DFT results

LiNbO₃ in R3c, LiNbO3-type structure, in shear on (0001) along [2-1-10], other stresses relaxed / r2SCAN meta-GGA / volume change (at 14.8% shear strain): 3.6 % / volume change (at 15.8% shear strain): 4.2 % / volume change (at 17.5% shear strain): 5.5 %
TaN in P-6m2, WC-type structure, under a constant hydrostatic tension of 2 GPa, in tension along [0001], other stresses relaxed, stress and strain counted from the hydrostatic state / r2SCAN meta-GGA / volume change (at 1% tensile strain): 0.7 % / volume change (at 2.5% tensile strain): 1.7 % / volume change (at 5% tensile strain): 3.5 % / volume change (at 7.5% tensile strain): 5.4 % / volume change (at 10% tensile strain): 7.3 % / volume change (at 12.5% tensile strain): 9.4 %
RuAl in Pm3̄m, under a constant hydrostatic tension of 2 GPa, in shear on (110) along [001], other stresses relaxed, stress and strain counted from the hydrostatic state / r2SCAN meta-GGA (remark: run without spin, though a magnetic state lies lower at the highest stress) / volume change (at 1.4% shear strain): 0.0 % / volume change (at 3.5% shear strain): 0.1 % / volume change (at 7% shear strain): 0.3 % / volume change (at 10.5% shear strain): 0.7 % / volume change (at 14% shear strain): 1.3 % / volume change (at 17.5% shear strain): 1.9 %
Ge in Fd3̄m, in hydrostatic tension / r2SCAN meta-GGA / volume change (at 0.8% mean linear strain): 2.4 % / volume change (at 2% mean linear strain): 6.1 % / volume change (at 4% mean linear strain): 12.5 % / volume change (at 6% mean linear strain): 19.1 % / volume change (at 8% mean linear strain): 26.0 % / volume change (at 10% mean linear strain): 33.1 %
AlN in P6₃mc, ordered Mg-for-Al substitution (1 per 8 Al sites), wurtzite structure, neutral Al7MgN8 cell of symmetry P3m1, in tension along [0001], other stresses relaxed / r2SCAN meta-GGA / volume change (at 14.2% tensile strain): 10.4 % / volume change (at 14.7% tensile strain): 10.9 % / volume change (at 15% tensile strain): 11.1 % / volume change (at 15.3% tensile strain): 11.5 %
SiC in F-43m, in shear on (111) along [-1-12], other stresses relaxed / r2SCAN meta-GGA / volume change (at 21% shear strain): 0.0 % / volume change (at 24.5% shear strain): 0.1 % / volume change (at 28% shear strain): 0.4 % / volume change (at 30.4% shear strain): 0.7 % / volume change (at 31.5% shear strain): 0.8 % / volume change (at 32.4% shear strain): 1.1 %
TiN in Fm3̄m, in shear on (110) along [1-10], other stresses relaxed / r2SCAN meta-GGA / volume change (at 1.4% shear strain): 0.0 % / volume change (at 3.5% shear strain): 0.2 % / volume change (at 7% shear strain): 0.8 % / volume change (at 10.5% shear strain): 1.7 %
Ti in P6₃/mmc, in tension along [0001], other stresses relaxed / r2SCAN meta-GGA (remark: in r2SCAN the structure is unstable, or nearly so, even before it's strained) / volume change (at 1% tensile strain): 0.4 % / volume change (at 2.5% tensile strain): 1.2 % / volume change (at 5% tensile strain): 2.4 % / volume change (at 7.5% tensile strain): 3.6 % / volume change (at 10% tensile strain): 4.7 % / volume change (at 12.5% tensile strain): 5.6 %
ZrO₂ in P4₂/nmc, tetragonal structure, in shear on (010) along [100], other stresses relaxed / r2SCAN meta-GGA (remark: past the first instability in r2SCAN) / volume change (at 10.5% shear strain): 0.9 % / volume change (at 14% shear strain): 1.7 % / volume change (at 17.5% shear strain): 2.9 % / volume change (at 19.5% shear strain): 4.2 % / volume change (at 21% shear strain): 5.6 % / volume change (at 21.9% shear strain): 6.8 %
Al in Fm3̄m, in tension along [110], other stresses relaxed / r2SCAN meta-GGA / volume change (at 15% tensile strain): 5.1 % / volume change (at 17.5% tensile strain): 5.5 %
Mo in Im3̄m, in shear on (123) along [-1-11], other stresses relaxed / r2SCAN meta-GGA / volume change (at 19.2% shear strain): 1.3 % / volume change (at 21% shear strain): 1.5 %
C in Fd3̄m, in shear on (110) along [1-10], other stresses relaxed / r2SCAN meta-GGA / volume change (at 1.4% shear strain): 0.0 % / volume change (at 3.5% shear strain): 0.0 % / volume change (at 7% shear strain): 0.0 % / volume change (at 10.5% shear strain): 0.1 % / volume change (at 14% shear strain): 0.2 % / volume change (at 17.5% shear strain): 0.3 %
ZnO in P6₃mc, wurtzite structure, in tension along [0001], other stresses relaxed / r2SCAN meta-GGA / volume change (at 15% tensile strain): 6.5 % / volume change (at 16.6% tensile strain): 8.2 % / volume change (at 17.5% tensile strain): 9.6 % / volume change (at 18.1% tensile strain): 10.5 % / volume change (at 18.8% tensile strain): 12.7 % / volume change (at 20% tensile strain): 22.1 %
Rh in Fm3̄m, in biaxial tension in (111), equal strains in the plane, free along its normal / r2SCAN meta-GGA (remark: run without spin, though a magnetic state lies lower at the highest stress) / volume change (at 0.8% biaxial strain): 1.2 % / volume change (at 2% biaxial strain): 2.9 % / volume change (at 4% biaxial strain): 5.9 % / volume change (at 6% biaxial strain): 8.8 % / volume change (at 8% biaxial strain): 11.7 %
Fe in Im3̄m, in tension along [111], other stresses relaxed / DFT (PBEsol) / volume change (at 1% tensile strain): 0.5 % / volume change (at 2.5% tensile strain): 1.2 % / volume change (at 5% tensile strain): 2.4 % / volume change (at 7.5% tensile strain): 3.7 % / volume change (at 10% tensile strain): 4.9 % / volume change (at 12.5% tensile strain): 6.3 %
Si in Fd3̄m, in biaxial tension in (100), equal strains in the plane, free along its normal / r2SCAN meta-GGA / volume change (at 0.8% biaxial strain): 1.0 % / volume change (at 2% biaxial strain): 2.5 % / volume change (at 4% biaxial strain): 5.0 % / volume change (at 6% biaxial strain): 7.3 % / volume change (at 8% biaxial strain): 9.5 % / volume change (at 10% biaxial strain): 11.2 %